Computed values

Ho<sub>8</sub>Th in I4/mmm | r2SCAN meta-GGA (remark: 4f moments left out) | net magnetization 0.00 Bohr magnetons per atom
La<sub>8</sub>BiP<sub>6</sub>S in Fm-3m, (100) face | DFT (PBEsol) | surface energy 0.64 J/m2
LaThAs<sub>2</sub> in P4/mmm, spin-orbit: if heavy | the Boltzmann equation for a metal (on r2SCAN's electron-phonon coupling, with PBEsol's spin-orbit correction) | phonon contribution to the electrical resistivity at room temperature at the r2SCAN level, with any spin-orbit coupling (SOC) correction included 18.75 μΩ·cm | phonon-limited resistivity at room temperature along the most conductive direction (r2SCAN, with any spin-orbit correction) 18.53 μΩ·cm | resistivity anisotropy ρ<sub>max</sub>/ρ<sub>min</sub> (r2SCAN, with any spin-orbit correction) 1.02 | r2SCAN electron mean free path at room temperature, including any spin-orbit correction 10.8 nm | electron mean free time in the Drude model at room temperature 15.0 fs | ρ(300 K) for 8 nm × 8 nm wire (r2SCAN, SOC-corrected where applicable) 33.8 μΩ·cm
Ca2Ge3Cl2F12 in P1 | r2SCAN+rVV10 | net magnetization 0.00 Bohr magnetons per atom